DFT results

formula	system	theory	remark	core-level Ga 2p3/2 binding energy (from the vacuum level of the adsorbate-free surface, calibrated to one measured line) [eV]
amorphous InGaZnO4 bearing 6.9 OH groups per square nanometer	surface Ga atom (bonded to 3 O, and to O of the adsorbate; 1.2 Å below the adsorbate-free surface's top heavy atom) beside intact adsorbed AlMe2(OiPr), surface concentration Γ = 0.86 nm⁻²	PBEsol ΔSCF on r2SCAN+rVV10 geometries	its lab check passed, but had no case like this; one small patch, and a learned potential made the glass; the surface is metastable, as it has a lower form; its calibration, in a metal, may not carry over; a bond of the surface opens	1122.09